{"compound": "tetragonal Pb₂BeMgP₄", "space_group": "I4̄", "method": "DFT (r2SCAN)", "elastic constant C44 [GPa]": 44.14, "Hill-averaged Poisson ratio": 0.270, "polycrystalline longitudinal elastic wave velocity v_l [km s⁻¹]": 4.599, "polycrystalline shear wave velocity [km s⁻¹]": 2.582, "elastic-constant Debye temperature T_D [K]": 298.6}
{"compound": "In6N5As", "space_group": "P3m1", "system": "neutral In vacancy (site 2 of 6), 36-atom cell", "method": "TPSS", "calculated energy gap between occupied and unoccupied states [eV]": 0.000}
{"compound": "rhombohedral Ga₇Te₁₀", "space_group": "R32", "system": "point defect Cu_Ga (site 2 of 3), 1/14 substitution", "method": "DFT (r2SCAN)", "ΔE_sub [eV]": 0.83}
{"compound": "orthorhombic In₂V₃Ti", "space_group": "Amm2", "method": "DFT (LDA)", "DOS within ~0.4 eV of E_F [states/eV per atom]": 1.148}
{"compound": "K2NiF4-type ZrBa₂O₄", "system": "point defect Ag_Zr, 1/5 substitution", "method": "hybrid DFT (HSE06)", "calculated largest gap near E_F [eV]": 2.735, "calculated energy gap between occupied and unoccupied states [eV]": 1.773, "total magnetic moment per cell [μ_B]": 1, "max. atomic spin moment m_s [μ_B]": 0.336}
{"compound": "Hf2S", "space_group": "P-3m1", "method": "r2SCAN+SOC", "DOS within ~0.4 eV of E_F [states/eV per atom]": 0.276}
{"compound": "rhombohedral RhV₂C(112̄0)", "space_group": "R3m", "system": "5.7 Å thick film", "method": "DFT-PBEsol", "surface energy σ [J/m^2]": 3.22}
{"compound": "Zr4GeC2As", "space_group": "P-6m2", "method": "PET-OMat-S (machine-learned potential)", "bulk modulus K [GPa]": 146}
{"compound": "orthorhombic TlF₃ (thallic fluoride)", "space_group": "Pnma", "system": "(010) face, 7.1 Å thick film", "method": "DFT (r2SCAN)", "conduction band minimum below the vacuum level [eV]": 7.49}
{"compound": "tetragonal VCs₂F₄", "space_group": "I4/mmm", "method": "PBEsol+U", "remark": "not the ground state", "max. atomic spin moment m_s [μ_B]": 2.734}
{"compound": "tetragonal Ga₂AgAsSe₂(100)", "space_group": "I4̄m2", "system": "10.0 Å thick film", "method": "HSE12", "conduction band minimum below the vacuum level [eV]": 4.38}
{"compound": "monoclinic In₈N₄P₂SbAs", "space_group": "Cm", "method": "SOGGA11", "calculated E_gap [eV]": 0.00}
{"compound": "Hf₂YN₃", "system": "(112̄0)-oriented film, ≈10-Å-thick layer, indices in the ordered crystal's lattice basis", "method": "DFT-PBEsol", "vacuum work function [eV]": 2.99}
{"compound": "monoclinic YBa₂S₃(010)", "space_group": "C2/m", "system": "12.6 Å thick film", "method": "hybrid DFT (HSE06)", "vacuum work function [eV]": 2.24}
{"compound": "tetragonal SnCs₂Cl₄Br₂(100)", "space_group": "I4/mmm", "system": "11.3 Å thick film", "method": "DFT (LDA)", "calculated E_gap [eV]": 2.14}
{"compound": "hexagonal Ga₃PdSc₂(101̄0)", "space_group": "P6₃/mmc", "system": "9.1 Å thick film", "method": "DFT-PBEsol", "DOS within ~0.2 eV of E_F [states/eV per atom]": 0.819}
{"compound": "orthorhombic Ni₃Pt₄Co₃Fe₆", "space_group": "Cmmm", "system": "point defect Ir_Co (next to 8 Fe and 4 Pt), 1/6 substitution", "method": "r2SCAN+rVV10", "DOS within ~0.4 eV of E_F [states/eV per atom]": 0.582, "near-E_F spin polarization [%]": -53.55, "total magnetic moment per cell [μ_B]": 55.03, "max. atomic spin moment m_s [μ_B]": 3.244}
{"compound": "orthorhombic Sn₂GeSi₉", "space_group": "Pmm2", "system": "point defect Si_Ge⁰, 48-site supercell", "method": "hybrid DFT (HSE06)", "calculated largest gap near E_F [eV]": 0.521, "calculated energy gap between occupied and unoccupied states [eV]": 0.521}
{"compound": "orthorhombic VTi₄Zr₂N₇", "space_group": "Imm2", "system": "point defect C_N (site 2 of 7), C doping level: 7.14%", "method": "DFT (r2SCAN)", "DOS within ~0.4 eV of E_F [states/eV per atom]": 0.442}
{"compound": "Hf2Zr3CrN6", "space_group": "P-3m1", "system": "Sc substituting for Zr (site 2 of 2), 1 in 9", "method": "DFT-PBEsol", "a-axis length [angstrom]": 3.176, "unit cell dimension c [angstrom]": 15.17, "mean distance between the dopant and its 6 nearest neighbours [angstrom]": 2.236, "volumetric strain based on volume per atom [%]": -0.329}
{"compound": "rhombohedral Mn₄GeS₈", "space_group": "R3̄m", "system": "point defect Nᵢ⁰, 26-site supercell", "method": "HISS", "total magnetic moment per cell [μ_B]": 29, "max. atomic spin moment m_s [μ_B]": 4.271}
{"compound": "ZnAu₂Hf", "system": "(110)-oriented film, ~9 Å thick", "method": "hybrid DFT (HSE06)", "DOS within ~0.2 eV of E_F [states/eV per atom]": 0.410}
{"compound": "O3-MoLiO₂", "system": "point defect Li_Mo⁰, 28-site supercell", "method": "DFT (r2SCAN)", "DOS within ~0.4 eV of E_F [states/eV per atom]": 0.201}
{"compound": "Nb2Au", "system": "(100) film, about 8 Å thick, with Ta for the outermost Nb", "method": "DFT-PBEsol", "calculated E_gap [eV]": 0.00}